## PdNi₂Al in P4/mmm, #123, -1.5% uniaxial strain along [001], other dimensions held
PET-OMat-S (machine-learned potential) results
remark: without LO-TO splitting
highest Γ-point phonon frequency: 311 cm⁻¹

## Al₄NP₂Bi in Pmm2, #25
PET-OMAD-S (machine-learned potential) results
ΔEf: -0.37 eV per atom

## Al₃GaP₂Sb₂ in Pm, #6
DFT (LDA) results
orientationally averaged effective hole mass (harmonic average): 0.254 m_0
energy of mixing ΔE_mix (reference states: Al₂PSb and Ga₂PSb, both in space group Pmc21): 0.227 meV per atom

## Ta₃Mo₃Pt₂ in R32, #155
SevenNet-l3i5 (machine-learned potential) results
remark: without LO-TO splitting
highest Γ-point phonon frequency: 236 cm⁻¹

## ordered In₀.₈₇₅Al₀.₁₂₅As in R3m, #160
DFT (PBEsol) results
ΔEf: -0.21 eV per atom

## Sr₂P₂O₇ (distrontium diphosphate) in C2/m, #12
DFT (r2SCAN) results
electron effective mass: 0.51 m_0

## MoAl in Cm, #8, on the lattice of VAl
DFT (r2SCAN) results
average distance from each atom to its closest neighbor: 2.625 Å
average distance from the Mo site to the atoms in its nearest-neighbour shell: 2.753 Å

## Ta₄WCr in P4/mmm, #123
PBEsol+DMFT results
largest persistent d-electron local moment in the paramagnet: 0.415 μB
maximum instantaneous local moment of a d shell: 1.924 μB
quasi-particle mass in units of the bare band mass: 1.125

## Sc₄Y₃N₇ in R3m, #160
PET-OMat-S (machine-learned potential) results
average volume per atom: 12.9 Å^3/atom

## CuAl4 in P-6m2
DFT (r2SCAN) results
DOS within ~0.2 eV of EF: 0.390 states/eV per atom

## Ag2AlBTe3Se in P1
PET-OMAD-S (machine-learned potential) results
ΔEf: -0.09 eV per atom

## GaAl₂N₃ in P3̄m1, #164
DFT (PBEsol) results
average volume per atom: 8.7 Å^3/atom